Relaxed structures from a DFT study of one Pb atom on free-standing monolayer 1H-MoSe2 with two neighbouring empty Se columns

They can include metastable forms and reference structures, such as a clean host or a free molecule. Learned potentials proposed many of the starting structures, and made any amorphous part.

A slab (Mo27PbSe50), relaxed in r2SCAN+rVV10:
78
Lattice="14.8664 8.5831 0 -14.8664 8.5831 0 0 0 17" pbc="T T F"
Se 4.157 4.329 6.219
Se -2.429 4.356 6.226
Se -9.074 10.031 6.244
Se 0.851 0.519 6.305
Se 0.792 4.119 6.272
Se -5.758 4.327 6.297
Se 7.488 4.333 6.31
Se 2.508 7.119 6.298
Se -10.896 7.232 6.305
Se -7.478 7.209 6.334
Se -4.121 7.199 6.283
Se -0.792 7.18 6.273
Se 5.854 7.199 6.29
Se 9.228 7.222 6.333
Se 0.874 10.034 6.303
Se 4.165 10.042 6.3
Se -5.74 10.06 6.299
Se -2.425 10.06 6.303
Se 7.509 10.06 6.301
Se 10.947 10.069 6.319
Se -4.031 12.94 6.328
Se 5.777 12.921 6.318
Se -2.215 15.816 6.344
Se -0.72 12.962 6.353
Se 2.463 12.964 6.352
Mo 0.102 2.369 7.915
Mo 4.312 2.519 7.932
Mo -2.244 2.59 7.937
Mo 2.521 5.163 7.924
Mo -4.113 5.297 7.941
Mo -0.801 5.271 7.929
Mo 5.8 5.289 7.938
Mo -2.448 8.132 7.942
Mo 0.856 8.109 7.94
Mo 4.175 8.117 7.942
Mo -7.414 10.974 7.949
Mo -7.422 5.273 7.959
Mo 9.164 5.292 7.965
Mo -12.658 7.692 7.985
Mo -9.178 8.193 7.962
Mo -5.764 8.155 7.952
Mo 7.518 8.154 7.953
Mo 10.93 8.169 7.979
Mo -4.079 11.013 7.963
Mo -0.763 10.982 7.973
Mo 2.512 10.98 7.971
Mo 5.823 10.996 7.959
Mo 9.176 11.011 7.953
Mo -2.371 13.887 8.014
Mo 4.131 13.887 7.998
Mo -0.427 16.299 8.034
Mo 0.86 13.936 8.064
Se 0.955 0.667 9.635
Se 0.794 4.129 9.567
Se -5.742 4.33 9.603
Se 4.141 4.328 9.641
Se 7.464 4.331 9.588
Se -2.413 4.36 9.643
Se 2.506 7.101 9.568
Se -7.465 7.21 9.583
Se -4.113 7.191 9.604
Se -0.789 7.165 9.596
Se 5.844 7.188 9.597
Se 9.201 7.221 9.598
Se -9.085 10.05 9.649
Se -2.439 10.024 9.613
Se 0.877 9.99 9.616
Se 4.178 10.01 9.611
Se -5.752 10.053 9.61
Se 7.515 10.056 9.608
Se 10.947 10.097 9.592
Se -4.078 12.915 9.632
Se 5.816 12.903 9.624
Se -10.866 7.227 9.675
Se -0.789 12.867 9.686
Se 2.536 12.882 9.673
Se -2.278 15.812 9.695
Pb 0.804 15.275 10.781

A slab (Mo27PbSe50), relaxed in r2SCAN+rVV10:
78
Lattice="14.8664 8.5831 0 -14.8664 8.5831 0 0 0 17" pbc="T T F"
Se 0.918 0.63 6.428
Se -2.195 15.797 6.435
Se 0.735 4.164 6.489
Se 4.075 4.202 6.516
Se -5.781 4.305 6.494
Se -2.452 4.307 6.477
Se 7.452 4.31 6.476
Se 2.475 7.091 6.495
Se 5.815 7.149 6.475
Se -10.955 7.201 6.484
Se -7.523 7.185 6.503
Se -4.156 7.176 6.482
Se -0.836 7.168 6.485
Se 9.216 7.206 6.478
Se -9.195 10.02 6.513
Se -5.795 10.038 6.477
Se -2.461 10.043 6.472
Se 0.845 10.003 6.476
Se 4.137 10.009 6.475
Se 7.495 10.029 6.475
Se 10.954 10.074 6.502
Se -4.05 12.918 6.472
Se -0.722 12.94 6.471
Se 2.426 12.938 6.481
Se 5.747 12.891 6.489
Mo 5.777 5.235 8.125
Mo -7.466 5.255 8.14
Mo -4.14 5.275 8.148
Mo -5.82 8.133 8.133
Mo -2.489 8.137 8.136
Mo 0.827 8.099 8.137
Mo 4.143 8.09 8.127
Mo 7.502 8.116 8.119
Mo 10.945 8.139 8.109
Mo -7.46 10.977 8.126
Mo -4.112 11.001 8.124
Mo -0.791 10.984 8.132
Mo 2.479 10.972 8.134
Mo 5.798 10.962 8.128
Mo 9.155 10.974 8.136
Mo 4.065 13.85 8.145
Mo -5.719 13.86 8.112
Mo -2.353 13.877 8.12
Mo -0.367 16.346 8.066
Mo 4.061 2.344 8.217
Mo 0.26 2.388 8.161
Mo -2.263 2.514 8.185
Mo 2.445 5.165 8.151
Mo -0.843 5.274 8.161
Mo -12.692 7.779 8.168
Mo -9.215 8.136 8.157
Mo 0.842 13.957 8.155
Se 2.194 1.288 9.639
Se 9.218 7.199 9.746
Se 0.749 4.239 9.829
Se -5.792 4.298 9.787
Se -2.471 4.34 9.846
Se 4.114 4.264 9.808
Se 7.463 4.319 9.765
Se -10.904 7.145 9.841
Se 2.483 7.112 9.78
Se -7.504 7.177 9.78
Se -4.16 7.19 9.793
Se -0.837 7.193 9.804
Se 5.824 7.152 9.77
Se -9.131 10.03 9.816
Se -5.79 10.048 9.778
Se 0.844 10.008 9.788
Se 4.142 10.005 9.782
Se 7.485 10.015 9.777
Se 10.913 10.04 9.777
Se -2.468 10.052 9.787
Se -4.062 12.926 9.764
Se -0.742 12.927 9.804
Se 2.432 12.915 9.812
Se 5.752 12.874 9.784
Se -2.209 15.792 9.788
Pb -0.687 1.056 10.572

A slab (Mo27PbSe50), relaxed in r2SCAN+rVV10:
78
Lattice="14.8664 8.5831 0 -14.8664 8.5831 0 0 0 17" pbc="T T F"
Se -2.436 4.248 6.447
Se 7.434 4.296 6.43
Se -0.831 7.148 6.444
Se 2.472 7.109 6.445
Se 5.804 7.144 6.441
Se -4.145 7.153 6.441
Se 9.207 7.198 6.44
Se -5.807 10.023 6.435
Se -2.464 10.036 6.423
Se 0.844 10.015 6.431
Se 4.133 10.024 6.445
Se 7.488 10.022 6.445
Se -4.066 12.914 6.422
Se -0.728 12.967 6.419
Se -2.167 15.851 6.423
Se 2.031 1.189 6.516
Se 0.742 4.157 6.482
Se 4.062 4.203 6.458
Se -5.776 4.289 6.453
Se -10.938 7.183 6.508
Se -7.504 7.161 6.458
Se -9.207 9.992 6.463
Se 10.94 10.044 6.451
Se 5.744 12.891 6.465
Se 2.411 12.969 6.455
Mo 3.973 2.303 8.119
Mo -2.223 2.401 8.103
Mo -7.452 5.246 8.108
Mo -4.121 5.239 8.1
Mo -0.834 5.243 8.119
Mo 2.436 5.19 8.105
Mo 5.763 5.217 8.084
Mo -9.179 8.102 8.124
Mo -5.811 8.111 8.092
Mo -2.483 8.124 8.09
Mo 0.826 8.102 8.092
Mo 4.133 8.097 8.09
Mo 7.498 8.105 8.085
Mo 10.936 8.131 8.08
Mo -7.479 10.968 8.082
Mo -4.118 10.996 8.074
Mo -0.797 10.996 8.075
Mo 2.464 10.993 8.096
Mo 5.799 10.964 8.101
Mo 9.165 10.961 8.093
Mo 4.064 13.85 8.127
Mo -5.732 13.85 8.069
Mo -2.376 13.895 8.055
Mo 0.809 14.033 8.098
Mo -0.403 16.461 8.052
Mo 0.474 2.324 8.177
Mo -12.677 7.921 8.196
Se 4.089 4.236 9.736
Se -5.775 4.281 9.748
Se 7.45 4.304 9.723
Se 2.476 7.126 9.744
Se 5.81 7.14 9.728
Se -4.142 7.163 9.745
Se 9.21 7.181 9.714
Se -9.168 10.021 9.741
Se -5.797 10.038 9.727
Se 0.829 10.02 9.741
Se 4.128 10.017 9.745
Se 7.49 10.005 9.742
Se 10.939 10.022 9.725
Se -2.468 10.051 9.732
Se -4.064 12.923 9.713
Se -0.756 12.952 9.73
Se -2.162 15.8 9.742
Se 2.236 1.295 9.81
Se 0.765 4.243 9.792
Se -2.448 4.259 9.769
Se -10.874 7.145 9.81
Se -7.477 7.163 9.757
Se -0.835 7.176 9.756
Se 2.392 12.948 9.762
Se 5.758 12.872 9.759
Pb -0.697 1.127 10.581

A slab (Mo27PbSe50), relaxed in r2SCAN+rVV10:
78
Lattice="14.8664 8.5831 0 -14.8664 8.5831 0 0 0 17" pbc="T T F"
Pb 2.862 1.773 6.453
Se 0.438 0.403 6.918
Se 0.816 4.115 7.07
Se -2.435 4.349 7.091
Se 4.27 4.407 7.103
Se -0.78 7.169 7.137
Se -10.928 7.258 7.061
Se -8.976 10.073 7.117
Se 2.453 12.934 7.132
Se -5.752 4.327 7.166
Se 2.535 7.124 7.155
Se -7.468 7.212 7.181
Se -4.112 7.2 7.159
Se 5.897 7.216 7.183
Se 9.234 7.213 7.226
Se -2.413 10.043 7.176
Se 0.885 10.013 7.156
Se 4.185 10.033 7.152
Se 10.94 10.049 7.185
Se -5.71 10.06 7.187
Se 7.528 10.062 7.178
Se -7.322 12.933 7.215
Se -4.026 12.91 7.212
Se -0.728 12.922 7.152
Se 5.775 12.924 7.159
Se -2.295 15.755 7.192
Mo 0.065 2.274 8.685
Mo -12.801 7.75 8.705
Mo 4.35 2.542 8.783
Mo -2.252 2.559 8.787
Mo 2.565 5.148 8.76
Mo -0.773 5.241 8.768
Mo -7.434 5.284 8.807
Mo -4.107 5.298 8.81
Mo 5.864 5.315 8.847
Mo -2.428 8.12 8.815
Mo 0.876 8.095 8.796
Mo 4.193 8.124 8.813
Mo -9.196 8.209 8.781
Mo -5.763 8.152 8.826
Mo 7.541 8.169 8.848
Mo -0.742 10.98 8.827
Mo 2.525 10.987 8.806
Mo 5.822 11.006 8.815
Mo 9.185 11.015 8.827
Mo 0.853 13.922 8.809
Mo 4.069 13.919 8.773
Mo -0.458 16.251 8.849
Mo 10.933 8.151 8.863
Mo -7.363 10.99 8.853
Mo -4.05 10.991 8.853
Mo -2.336 13.845 8.861
Mo -5.665 13.876 8.869
Se 0.836 4.037 10.345
Se 0.8 0.569 10.44
Se -0.759 7.127 10.449
Se 2.522 7.077 10.42
Se -7.508 7.216 10.428
Se -11.002 7.299 10.397
Se 5.747 12.951 10.44
Se -5.753 4.344 10.465
Se -2.388 4.345 10.49
Se 4.185 4.339 10.498
Se 7.515 4.338 10.499
Se -4.103 7.185 10.477
Se 5.863 7.222 10.491
Se 9.224 7.227 10.502
Se -9.065 10.039 10.497
Se -5.718 10.035 10.505
Se -2.39 10.017 10.491
Se 0.903 9.994 10.464
Se 4.175 10.037 10.47
Se 7.515 10.089 10.485
Se 10.962 10.089 10.469
Se -4.018 12.9 10.516
Se -0.687 12.914 10.513
Se 2.479 12.953 10.464
Se -2.248 15.775 10.547

A slab (Mo27PbSe50), relaxed in r2SCAN+rVV10:
78
Lattice="14.8664 8.5831 0 -14.8664 8.5831 0 0 0 17" pbc="T T F"
Se 0.787 4.467 6.745
Se 2.674 12.834 6.709
Se -5.715 4.323 6.848
Se 7.341 4.282 6.846
Se -2.409 4.404 6.788
Se -10.892 7.141 6.831
Se -7.502 7.176 6.848
Se -4.145 7.223 6.847
Se 2.494 7.235 6.843
Se 5.805 7.151 6.845
Se -0.831 7.293 6.844
Se -5.872 10.01 6.848
Se 4.22 10.015 6.838
Se 0.856 10.107 6.847
Se -4.294 12.806 6.765
Se 5.871 12.881 6.839
Se -2.495 15.636 6.816
Se 2.157 1.313 6.92
Se 4.031 4.265 6.863
Se 9.128 7.17 6.859
Se -9.236 10.009 6.851
Se 7.54 10.031 6.851
Se -2.472 10.118 6.851
Se 10.956 10.09 6.874
Se -0.708 13.079 6.881
Pb -0.594 0.508 8.498
Mo 3.958 2.336 8.5
Mo -2.244 2.662 8.5
Mo 0.651 2.797 8.5
Mo 5.713 5.238 8.501
Mo 9.026 5.216 8.501
Mo -7.388 5.264 8.5
Mo -4.081 5.312 8.5
Mo 2.422 5.334 8.501
Mo -0.82 5.384 8.5
Mo -12.607 7.738 8.5
Mo -9.204 8.104 8.5
Mo -5.839 8.122 8.5
Mo 4.178 8.132 8.501
Mo 7.476 8.113 8.501
Mo -2.496 8.213 8.501
Mo 0.843 8.209 8.501
Mo 10.798 8.156 8.5
Mo -7.544 10.955 8.501
Mo -4.205 10.982 8.501
Mo 2.572 10.971 8.5
Mo 5.866 10.978 8.5
Mo 9.204 11.008 8.5
Mo -0.793 11.061 8.501
Mo -2.772 13.683 8.501
Mo 1.278 13.677 8.5
Mo 4.196 13.815 8.5
Mo -0.652 15.097 8.5
Se 2.156 1.313 10.079
Se 4.031 4.265 10.138
Se 9.128 7.17 10.143
Se -9.236 10.009 10.149
Se 7.54 10.031 10.149
Se 10.956 10.091 10.127
Se -0.708 13.079 10.12
Se -5.716 4.323 10.153
Se 7.341 4.282 10.155
Se -2.409 4.403 10.212
Se -10.892 7.141 10.169
Se -7.502 7.176 10.152
Se -4.145 7.222 10.154
Se 2.494 7.235 10.158
Se 5.805 7.151 10.156
Se -0.831 7.293 10.157
Se -5.872 10.01 10.153
Se 4.22 10.015 10.163
Se -2.472 10.118 10.15
Se 0.857 10.107 10.154
Se -4.294 12.806 10.236
Se 5.871 12.881 10.162
Se -2.494 15.637 10.185
Se 0.787 4.466 10.255
Se 2.674 12.834 10.291
